Calculated properties

a-InGaZnO4 cooled at a rate of 3 × 10¹² K/s, O atom (bonded to 3 In and 1 Zn; 3.43 Å from the defect) at interstitial H (charge -1; as a hydroxyl; nearest metals Zn at 2.5 Å, Ga at 2.7 Å, Ga at 2.8 Å, Zn at 2.8 Å and In at 2.9 Å) by r²SCAN (remark: not checked against measurements; a learned potential made the glass; metals trap two of the electrons, and in HSE06 such forms are almost never as stable as charge +1; without the cell's charged background, about 0.2 eV higher per unit of positive charge; with the core hole its sign may differ) -> initial-state O 1s core-level binding energy shift relative to the O average in the defect-free film -0.01 eV, initial-state O 1s core-level binding energy shift relative to the same atom in the defect-free structure -0.29 eV